Calculated properties

| Crystal | Space group | System | Theory | Remark | Result |
|---|---|---|---|---|---|
| zinc-blende GaAs | F-43m | interstitial Ag, charge +1 | r²SCAN | such values missed their lab check, which had only other elements; one k-point can split like atoms by about 0.3 eV | initial-state Ga 2p binding-energy shift from the perfect crystal (mean over 4 atoms 2.6 Å from the defect's centre) 0.49 eV; initial-state Ga 2p binding-energy shift from the perfect crystal (mean over 5 atoms 4.7 Å from the defect's centre) 0.19 eV |
| monoclinic gallium oxide | - | O-site F complexed with Ga-site Sn, net charge 0, O and Ga sites with O–Ga bond lengths of 1.84–1.94 Å (×3) and 1.94–2.07 Å (×6) respectively | r²SCAN | such values missed their lab check, which had only other elements | initial-state Ga 2p binding-energy shift from the perfect crystal (one atom 2.2 Å from the defect's centre) 0.50 eV; initial-state Ga 2p binding-energy shift from the perfect crystal (one atom 2.3 Å from the defect's centre) 0.34 eV; initial-state Ga 2p binding-energy shift from the perfect crystal (one atom 3.4 Å from the defect's centre) 0.02 eV; initial-state Ga 2p binding-energy shift from the perfect crystal (one atom 3.9 Å from the defect's centre) 0.05 eV |
| GaN (gallium nitride) | - | Ga-site Al complexed with Ga-site Li, q = -2 | r²SCAN | such values missed their lab check, which had only other elements | initial-state Ga 2p binding-energy shift from the perfect crystal (mean over 4 atoms 2.7 Å from the defect's centre) -0.94 eV; initial-state Ga 2p binding-energy shift from the perfect crystal (mean over 2 atoms 3.5 Å from the defect's centre) -0.94 eV; initial-state Ga 2p binding-energy shift from the perfect crystal (one atom 4.2 Å from the defect's centre) -0.92 eV |
| GaP (gallium phosphide) | - | P-site Ge, q = -1 | r²SCAN | such values missed their lab check, which had only other elements; one k-point can split like atoms by about 0.3 eV | initial-state Ga 2p binding-energy shift from the perfect crystal (mean over 4 atoms 2.4 Å from the defect's centre) -0.76 eV; initial-state P 2p binding-energy shift from the perfect crystal (mean over 12 atoms 3.9 Å from the defect's centre) -0.33 eV |